First-principles data

We ran DFT (LDA) on WAsI (space group P-6m2) (pressure: 4 GPa) and found that its density of states at the Fermi level is 0.707 states/eV per atom.
We ran PET-OMAD-S (machine-learned potential) on ordered CGe0.5Si0.5 (space group C2/m) and found that its formation energy is 0.43 eV per atom.
When InAlO3 (space group Pm-3m) (in the unit cell of YAlO3) is calculated with DFT-PBEsol, the mean distance to the nearest neighbour is 1.991 Å and the mean distance from the In site to its 12 nearest neighbours is 2.600 Å.
We ran DFT-PBEsol on wurtzite cadmium monoxide and found that its elastic constant C44 is 17.85 GPa, its Poisson's ratio (Hill average) is 0.425, its longitudinal speed of sound in a polycrystal is 4.360 km/s, its transverse speed of sound in a polycrystal is 1.575 km/s and its elastic Debye temperature is 210.0 K. In the lab, CdO (NaCl structure, Fm-3m) shows a Debye temperature of 255 K (diffraction, divalent-ion scattering factors, X-ray Debye-Waller factors).